Task: estimate the r²SCAN+rVV10 with spin–orbit coupling result for (Co_MoV_Te) pair in suspended monolayer 2H-MoTe2 (remark: such values missed their lab check).
Answer: trap level Et − Ev (0/-) 0.58 eV, trap depth Ec − Et (0/-) 0.46 eV, (0/-1) transition level referenced to vacuum -4.37 eV, trap level Et − Ev (-/2-) 1.22 eV, trap depth Ec − Et (-/2-) -0.19 eV and (-1/-2) transition level referenced to vacuum -3.72 eV